Simulation summary

H2_ad → 2 H_ad on Mo(321) by rev-vdW-DF2 (remark: it probably has a faster way to split) → H-H distance in the transition state (breaking bond) 1.11 Å, magnitude of the transition state's imaginary frequency (rigid slab) 840 cm-1, net Bader charge on the adsorbate in the transition state -0.39 e, zero-point correction to the forward barrier -0.08 eV